First-principles data

Calculations on B2 Mo1 O9 Pr2 in P-1 with DFT-r2SCAN yield a field gradient Vzz (Mo) of -9.86 ×10²¹ V/m², a field gradient's asymmetry (Mo) of 0.22, a quadrupole coupling size (Mo) of 5.24 MHz and a highest NQR line (Mo) of 1.56 MHz.
Calculations on WNiPd in Cmcm with DFT-r2SCAN yield a field gradient Vzz (W) of -1.49 ×10²¹ V/m², a field gradient's asymmetry (W) of 0.82, a field gradient Vzz (Ni) of -2.80 ×10²¹ V/m², a field gradient's asymmetry (Ni) of 0.29, a quadrupole coupling size (Ni) of 11.0 MHz and a highest NQR line (Ni) of 5.56 MHz.
Calculations on Ba1 La1 Pt1 Sr2 in P4/mmm with DFT-r2SCAN yield a volume of 43.8 Å³/atom.
With DFT-r2SCAN, we obtain for Ba1 O8 P2 Rh1 in C2/m an elastic constant (C46) of -7.9 GPa.
With r2SCAN+rVV10, we obtain for S3 Se1 Sn3 in Cmcm a plasma frequency of 3.22 eV, a rms Fermi velocity of 5.13 ×10⁵ m/s, a resistivity times mean free path of 26.5 ×10⁻¹⁶ Ω m², a lowest plasma frequency of 2.37 eV, a highest plasma frequency of 4.00 eV and a resistivity times mean free path along best axis of 17.6 ×10⁻¹⁶ Ω m².
With r2SCAN+rVV10, we obtain for I1 Sb1 Sr1 Zn1 in R-3m a field gradient Vzz (I) of 2.43 ×10²¹ V/m², a field gradient's asymmetry (I) of 0.00, a quadrupole coupling size (I) of 40.4 MHz and a highest NQR line (I) of 12.1 MHz.
With r2SCAN+U, we obtain for Zn2MnTaO6 in P1 an electrons per atom (filled shells, O 2p) of 5.1 and a band centre from the valence band top (filled shells, O 2p) of -3.36 eV.
Calculations on Au2 Cu8 Ni1 in C2/m with DFT-r2SCAN yield a mean interband ε2 from 800 to 2500 nm of 22.
When S (Fddd) is measured, the refractive index is 2.038 (native sulphur). When S (sulphur, Fddd) is measured, the size of the birefringence is 0.287 (at 589 nm, gamma minus alpha). With r2SCAN+rVV10 shifted to the HSE06 gap, we obtain for sulfur (S) in C2 a refractive index at long wavelengths of 2.30, an electronic permittivity of 5.28, a refractive index at 589 nm of 2.44, a birefringence at long wavelengths of 0.635, a birefringence at 589 nm of 0.789 and a Abbe number of 11.
Calculations on Mo2 O8 P1 in P2_12_12_1 with r2SCAN+U yield a magnetisation of 0.077 T and a spin polarisation at Fermi level of 100 %.
Calculations on Hf4Ga3Al in Pmm2 with DFT-r2SCAN yield a volume of 18.6 Å³/atom.
Calculations on Al1 Cu1 Fe1 O4 in P4_122 with r2SCAN+U yield a bulk modulus of 183 GPa.